Simulation summary

Within DFT (PBEsol), Zr$_6$FeIn$_2$ (space group P-62m) is found to have a bulk modulus of 106 GPa.
Within DFT (PBEsol), K$_2$HgSe (space group Fm-3m) is found to have a bulk modulus of 21 GPa.
KBiIn$_2$I$_5$Cl (space group P1) was studied in HISS, where its bulk modulus equals 10 GPa.
Within DFT-LDA, Fe (space group Fm-3m) (remark: doubtful) is found to have a bulk modulus of 344 GPa. When Fe (α, Im-3m) is measured, the bulk modulus is 168 GPa (300 K).
ScZn$_4$Al (space group F-43m) was studied in SevenNet-0 (machine-learned potential), where its bulk modulus equals 80 GPa.
Within DFT (PBEsol), TiIrCo4 (space group F-43m) is found to have a bulk modulus of 245 GPa.
Within SG4, CaPdO3 (space group P6322) is found to have a bulk modulus of 104 GPa.
Ta$_2$WRu (space group F-43m) was studied in DFT (PBEsol), where its bulk modulus equals 269 GPa.
Ti$_2$W$_2$Co$_2$CuPt (space group Fmmm) was studied in DFT (PBEsol), where its bulk modulus equals 239 GPa.
TiAlNb$_2$O$_8$ (space group C222) was studied in HSE06 hybrid DFT, where its bulk modulus equals 199 GPa.
Within PET-OMAD-S (machine-learned potential), 2H-AlP is found to have a bulk modulus of 82 GPa. When AlP (F-43m) is measured, the bulk modulus is 95 GPa.
Mg$_2$Pb$_3$S$_3$Se$_2$ (space group R-3m) was studied in PET-MAD-S 1.6 (machine-learned potential), where its bulk modulus equals 58 GPa.
Within DFT (PBEsol), CdHg3SSeTe2 (space group Cm) is found to have a bulk modulus of 47 GPa.
Within PET-MAD-S 1.6+D3(BJ) (machine-learned potential), HfRuI$_2$Br$_4$ (space group C2/m) is found to have a bulk modulus of 15 GPa.
Within PET-OMat-S+D3(BJ) (machine-learned potential), KNa$_2$Au$_3$BiSb (space group R3m) is found to have a bulk modulus of 32 GPa.
RhPt3 (space group P4/mmm) was studied in PET-OMAD-S (machine-learned potential), where its bulk modulus equals 271 GPa.
Cs$_2$BaCa$_2$Se$_4$ (space group C2/m) was studied in DFT (PBEsol), where its bulk modulus equals 17 GPa.
Cu$_2$TaNbO$_6$ (space group C2/m) was studied in MACE-MPA-0 (machine-learned potential), where its bulk modulus equals 57 GPa.
Within GFN1-xTB (tight binding), Ti$_7$TaC$_4$ (space group R3m) is found to have a bulk modulus of 205 GPa.
MgCd$_2$Zn$_2$Se$_5$ (space group R3m) was studied in DFT (PBEsol), where its bulk modulus equals 55 GPa.
Within DFT (PBEsol), MoCu$_2$Al (space group P4mm) is found to have a bulk modulus of 178 GPa.
Within PET-OMAD-S (machine-learned potential), Ti2TaN3 (space group I4/mmm) is found to have a bulk modulus of 277 GPa.
LaFe2SiP (space group I4mm) was studied in SevenNet-l3i5 (machine-learned potential), where its bulk modulus equals 108 GPa.
Within r2SCAN meta-GGA, CoCu$_4$In (space group F-43m) (remark: not the ground state; doubtful) is found to have a bulk modulus of 132 GPa.